crystal  symmetry  system  method  remark  result
monoclinic gallium oxide  -  silicon–beryllium defect pair (Si_Ga–Be_Ga), global-minimum configuration found for each charge state  r2SCAN meta-GGA  the supercell may bias an open shell's anisotropy; not checked against measurements  slope of defect formation energy vs. (001) biaxial tensile strain, charge state +1, Fermi level at VBM 185 meV/%; ∂E_form/∂ε for [100] uniaxial loading with free lateral relaxation, tensile strain positive, charge +1, Fermi energy at the VBM 31 meV/%
θ-alumina  C2/m, no. 12  magnesium–hafnium defect pair (Mg_Al–Hf_Al), global-minimum configuration found for each charge state  DD-r²SCAN  the supercell may bias an open shell's anisotropy; not checked against measurements  slope of defect formation energy vs. (001) biaxial tensile strain, charge state -1, Fermi level at VBM -427 meV/%; ∂E_form/∂ε for [100] uniaxial loading with free lateral relaxation, tensile strain positive, charge -1, Fermi energy at the VBM -100 meV/%
m-hafnium oxide  -  niobium–fluorine defect pair (Nb_Hf–F_O), global-minimum configuration found for each charge state  HSE06 hybrid DFT  the supercell may bias an open shell's anisotropy; not checked against measurements  slope of defect formation energy vs. (001) biaxial tensile strain, charge state +1, Fermi level at VBM 38 meV/%; ∂E_form/∂ε for [100] uniaxial loading with free lateral relaxation, tensile strain positive, charge +1, Fermi energy at the VBM 28 meV/%
quartz (silica)  P3₂21, no. 154  zirconium–sulfur defect pair (Zr_Si–S_O), global-minimum configuration found for each charge state  r2SCAN meta-GGA  the supercell may bias an open shell's anisotropy; not checked against measurements  slope of defect formation energy vs. (001) biaxial tensile strain, charge state +1, Fermi level at VBM -111 meV/%; strain sensitivity of the defect formation energy under [100] uniaxial tensile stress, signed minimum over orientations (q = +1, Fermi level at VBM) -100 meV/%; formation energy change per unit tensile strain under [100] uniaxial stress, highest value over orientations, q = +1, E_F at the valence band maximum 45 meV/%
monoclinic ZrO2  P21/c  Nb on Zr's site next to Si on Zr's site, in its lowest form at each charge  HSE06 hybrid DFT  the supercell may bias an open shell's anisotropy; not checked against measurements  slope of defect formation energy vs. (001) biaxial tensile strain, charge state -1, Fermi level at VBM 45 meV/%; ∂E_form/∂ε for [100] uniaxial loading with free lateral relaxation, tensile strain positive, charge -1, Fermi energy at the VBM -68 meV/%
HZO (HfZrO₄)  Pc, no. 7  magnesium–carbon defect pair (Mg_Hf–C_O), chemically ordered alloy, most stable configuration at every charge state  r2SCAN meta-GGA  the supercell may bias an open shell's anisotropy; not checked against measurements  slope of defect formation energy vs. (001) biaxial tensile strain, charge state -1, Fermi level at VBM -5 meV/%; ∂E_form/∂ε for [100] uniaxial loading with free lateral relaxation, tensile strain positive, charge -1, Fermi energy at the VBM 66 meV/%
α-quartz germanium dioxide  P3₁21, no. 152  aluminum–aluminum defect pair (Al_Ge–Al_Ge), global-minimum configuration found for each charge state  r2SCAN meta-GGA  the supercell may bias an open shell's anisotropy; not checked against measurements  slope of defect formation energy vs. (001) biaxial tensile strain, charge state -1, Fermi level at VBM -52 meV/%; strain sensitivity of the defect formation energy under [100] uniaxial tensile stress, signed minimum over orientations (q = -1, Fermi level at VBM) -26 meV/%; formation energy change per unit tensile strain under [100] uniaxial stress, highest value over orientations, q = -1, E_F at the valence band maximum -12 meV/%
cubic yttrium oxide  Ia3̄, no. 206  scandium-for-yttrium substitution (Sc_Y), global-minimum configuration found for each charge state  HSEsol  the supercell may bias an open shell's anisotropy; not checked against measurements  minimum dE_f/dε over defect orientations for biaxial tensile strain in the (001) plane, q = -1, E_F at the VBM 42 meV/%; largest (most positive) strain derivative of the formation energy among defect orientations, (001) biaxial tension, charge state -1, Fermi level at the valence band maximum 45 meV/%; strain sensitivity of the defect formation energy under [110] uniaxial tensile stress, signed minimum over orientations (q = -1, Fermi level at VBM) -2 meV/%; formation energy change per unit tensile strain under [110] uniaxial stress, highest value over orientations, q = -1, E_F at the valence band maximum 35 meV/%